Calculated properties

With DFT-r2SCAN, we obtain for barium tungstate (BaWO4) in Cmc2_1 a density ρ of 7.40 g/cc, a formation energy ΔEcp relative to the most competing phases of 107 meV per atom and an E_coh of 6.33 eV atom⁻¹. As measured, BaWO4 (tetragonal, I41/a) has a density of 6.4 g/cm³.

Calculations on LuSbTe in P4/nmm with r2SCAN+rVV10 yield a density ρ of 8.79 g/cc, a formation energy ΔEcp relative to the most competing phases of 6 meV per atom, an E_coh of 4.43 eV atom⁻¹ and a N(EF) of 0.16 per eV per atom.